DFT results

Ga3PSb2 (Pmm2), As substituting for Sb (site 3 of 3), 1 in 8 | PET-OMat-S (machine-learned potential) | substitution energy -0.29 eV
orthorhombic SrSnO3 (strontium stannate) (Imma, #74), point defect Si_O (3-fold site), sublattice concentration 1/18 | DFT (PBEsol) | substitution energy 7.42 eV
RhCo7 (P-6m2), Al substituting for Co (site 1 of 3), 1 in 21 | r2SCAN-L (remark: doubtful: it includes the strain energy of another functional's geometry) | substitution energy -0.83 eV
TaPd (P4/nmm), Au substituting for Pd, 1 in 16 | r2SCAN meta-GGA | substitution energy 0.54 eV
rock-salt magnesium selenide (Fm-3m, #225), point defect Ta_Mg, sublattice concentration 1/27 | r2SCAN meta-GGA | substitution energy 3.68 eV
triclinic Ti4Ta3NbC8 (P-1, #2), point defect B_C (site 4 of 4), sublattice concentration 1/16 | PET-MAD-S 1.6 (machine-learned potential) | substitution energy 0.51 eV
tetragonal Ni2B (dinickel boride) (I4/mcm, #140), point defect In_B, sublattice concentration 1/8 | WC (remark: doubtful: it includes the strain energy of another functional's geometry) | substitution energy 4.44 eV
NbAs (I41md), Mn substituting for As, 1 in 18 | HSE06 hybrid DFT (remark: doubtful: it includes the strain energy of another functional's geometry) | substitution energy 4.52 eV
monoclinic Si11C3 (Cm, #8), point defect As_Si (site 7 of 11), sublattice concentration 1/33 | r2SCAN meta-GGA | substitution energy 0.07 eV
tetragonal In8N3As5 (I-4m2, #119), point defect Ge_As (site 1 of 2), sublattice concentration 1/10 | PET-OMAD-S (machine-learned potential) | substitution energy 0.99 eV
orthorhombic MnAl6 (Cmcm, #63), point defect In_Mn, sublattice concentration 1/4 | BEEF-vdW (remark: doubtful: it includes the strain energy of another functional's geometry) | substitution energy 3.78 eV
monoclinic MgCd4S2Se3 (Cm, #8), point defect N_S (next to 4 Cd), sublattice concentration 1/6 | HSE06 hybrid DFT | substitution energy 4.79 eV